Calculated properties

With SevenNet-0 (machine-learned potential), we obtain for MgNiGa5 (P4/mmm, No. 123) a heat of formation of -0.20 eV/atom.

Calculations on ZrCu2Pb (P63/mmc, No. 194) with MACE-MPA-0 (machine-learned potential) yield an elastic constant C44 of 37.77 GPa and a Poisson's ratio (Hill) of 0.413.

With HSE06+D3, we obtain for C8H12S4 (P-1, No. 2) (at 3 GPa) a calculated energy band gap of 2.50 eV.

Calculations on C4H5N2O3P (P21/c, No. 14) (at 1 GPa) with AK13 yield an electron effective mass of 4.70 m₀.

With HSE06+D3, we obtain for HgGaBr4 (P-1, No. 2) a calculated energy band gap of 3.44 eV.

With HSE06, we obtain for Mg7Se5Te2 (R3m, No. 160) a calculated minimum direct band gap of 2.447 eV.

Calculations on Cd3BeS2Te2 (Pm) with GGA-PBEsol yield an electron effective mass of 0.12 m₀.

With r2SCAN+rVV10, we obtain for Mo2VReTe8 (Imm2) (-2% biaxial strain in the (010) plane) (remark: doubtful) an electron effective mass of 0.74 m₀.

With PBEsol+DMFT, we obtain for Ti2Zr2Se7Te (Pm) a highest long-lived on-site d-electron moment in the paramagnetic (PM) phase of 0.063 μB, a max. instantaneous d moment of 1.492 μB and a mass enhancement factor of 1.081.

With HSE06, we obtain for RbCeTe2 (R-3m) a maximum local spin moment of 0.991 μB.

With vdW-DF2, we obtain for Mg3LaY2Ag3 (Amm2, No. 38) a heat of formation of -0.32 eV/atom.

Calculations on NbAuGa (P-6m2, No. 187) with PET-MAD-S 1.6 (machine-learned potential) yield a polycrystalline shear modulus in the Voigt-Reuss-Hill approximation of 57.78 GPa, a Young's modulus E in the Hill approximation of 155.7 GPa, an elastic constant C11 of 251.4 GPa, an elastic constant C12 of 165.4 GPa, an elastic constant C13 of 120.8 GPa and an elastic constant C33 of 224.5 GPa.

With rMS-RPBEl, we obtain for Mg4Pd3Au (R-3m, No. 166) a density of states within about 0.2 eV of the Fermi energy of 0.336 states/eV per atom.

Calculations on Mn2CoZn (F-43m, No. 216) with r²SCAN (remark: not the ground state) yield a maximum local spin moment of 3.663 μB.

With TM, we obtain for HgInAs (C2/m, No. 12) (on the lattice of HgInSb) a density of states within about 0.2 eV of the Fermi energy of 0.431 states/eV per atom.

With r²SCAN, we obtain for HfSiSe (P4/nmm) (remark: doubtful: it relaxed to a cell whose proportions differ from the given one's by over 8%) a polycrystalline shear modulus in the Voigt-Reuss-Hill approximation of 46.41 GPa, a Young's modulus E in the Hill approximation of 107.4 GPa, an elastic constant C11 of 238.6 GPa, an elastic constant C12 of 59.26 GPa, an elastic constant C13 of 32.17 GPa and an elastic constant C33 of 22.40 GPa.

With HISS, we obtain for Zn3NbAu4 (P4/mmm) a volume of 16.1 Å³ per atom.

With GGA-PBEsol, we obtain for CaIn2O4 (calcium indate) (Fd-3m, No. 227) a polycrystalline shear modulus in the Voigt-Reuss-Hill approximation of 39.06 GPa, a Young's modulus E in the Hill approximation of 106.7 GPa, an elastic constant C11 of 160.9 GPa, an elastic constant C12 of 117.8 GPa and an elastic constant C44 of 58.11 GPa.

With LDA, we obtain for ordered Ge0.125Si0.875 (Cm, No. 8) (-1.6% biaxial strain in the (010) plane) (remark: doubtful: the gap is so narrow that the bands may be inverted) an electron effective mass of 0.27 m₀.

With r²SCAN, we obtain for TiHfCN (P4/mmm) a ρ of 9.562 g/cm³, a nearest-neighbor distance averaged over all atoms of 2.211 Å, a cell length a of 3.127 Å, a cell length c of 4.481 Å and an average Hf-site bond length (6 nearest neighbors) of 2.221 Å.

Calculations on In2Te3 (indium(III) telluride) (I41md, No. 109) with r2SCANh yield a calculated energy band gap of 2.01 eV. In experiments on In2Te3 (F-43m), the band gap is 1.0 eV (298 K).

Calculations on C18H12N2Se2 (C2, No. 5) with r2SCAN+D3(BJ) (remark: doubtful) yield an electron effective mass of 1.71 m₀.

Calculations on Ga2SSe2 (I41md, No. 109) (at 2 GPa) with HSE06 yield a calculated energy band gap of 2.97 eV.

Calculations on C13H10P4O5 (C2, No. 5) with PBEsol+D3(BJ) (remark: doubtful) yield a direction-averaged hole mass m_h (harmonic mean) of 2.972 m₀.